Calculated properties

formula	case	theory	remark	E_B(As 3d5/2) (adsorbate-free surface E_vac = 0, calibrated to one experimental line) [eV]
clean (110) surface of InAs	surface As atom (bonded to 3 In, and to Al of the adsorbate; 0.2 Å below the adsorbate-free surface's top heavy atom; one of 2 alike) beside the adsorbed product of the step AlMe3 → AlMe2* + Me*, coverage 0.64 × 10¹⁴ cm⁻²	PBEsol ΔSCF on r2SCAN+rVV10 geometries	its lab check passed, but had no case like this; its calibration, in a metal, may not carry over; the product may have lower forms	45.42